Computed values

A neutral missing ruthenium atom in RuCuAl₆ (P2/m) (32-atom cell, from the pure elements) was studied in PET-OMAD-S (machine-learned potential), where its ΔEf equals 1.88 eV. Within SOGGA, a neutral missing ytterbium atom (next to 7 Au, 6 Sn and 1 Yb) in Yb₂Au₃Sn₂ (C2/m) (42-atom cell, from the pure elements) (remark: doubtful: it includes the strain energy of another functional's geometry) is found to have a ΔEf of 3.51 eV. Within LDA, a neutral hydrogen interstitial in Nb₂Ti₃C₅ (C2/m) (30-atom cell, from the pure elements) (remark: doubtful: it includes the strain energy of another functional's geometry) is found to have a ΔEf of 0.71 eV. A neutral copper-on-aluminum antisite defect (next to 11 Al, 2 Cu and 2 Pt) in IrPt₂CuAl₈ (C222) (36-atom cell, from the pure elements) was studied in PBEsol, where its ΔEf equals 0.67 eV.